Cs₂TlAlF₆ (Fm3̄m); DFT (r2SCAN); formation energy -3.2 eV atom⁻¹
YOBr (C2/m); r²SCAN+D4 (remark: or more); hole effective mass in the heaviest direction 50 m₀